With ωB97M-V//r2SCAN+rVV10, we obtain for W(NtBu)2(NMe2)2 adsorbed on bare In0.5Ga0.5As(110) (coverage 0.51 per nm², intact) (remark: the same calculation in r2SCAN+rVV10 missed its lab check; the alloy is an ordered stand-in) an adsorption energy, defined as E(adsorbate/surface) − E(surface) − E(free adsorbate) of -1.71 eV.
Calculations on ZnEt2 adsorbed on bare α-Al2O3(1-102) (not dissociated, surface concentration 0.82E14 cm-2) with ωB97M-V//r2SCAN+rVV10 (remark: not checked against measurements) yield an adsorption energy, defined as E(adsorbate/surface) − E(surface) − E(free adsorbate) of -1.72 eV.
Calculations on H2O adsorbed on Ru(10-15) already carrying 5.9 C2H5 adsorbates per square nanometre (surface cell area 1.35 nm²) with RPBE//rev-vdW-DF2 (remark: the same calculation in rev-vdW-DF2 missed its lab check on clean surfaces; the layer has a lower arrangement that the search missed; the search may have missed a lower arrangement of the layer) yield an energy of adsorption (negative = exothermic) of 0.18 eV.
With ωB97M-V//r2SCAN+rVV10, we obtain for SiH2(NHtBu)2 adsorbed on GaN(0001), with NH2 on three in four of the top Ga atoms and NH3 on the rest (not dissociated, surface concentration 0.95E14 cm-2) (remark: not checked against measurements; the slab has an unscreened polarization field) an adsorption energy, defined as E(adsorbate/surface) − E(surface) − E(free adsorbate) of -0.86 eV.